When the ligand transfer F* + Zn(CH3)2 → CH3* + ZnF(CH3), which hands CH3 to a top Ga atom (originally bonded to 5 F) on 5-coordinated surface site of GaF$_{3}$ (01$\bar{1}$2) (2.01 nm² cell) is calculated with r2SCAN+rVV10, the r(C–Ga) for the newly formed bond, product is 1.94 Å.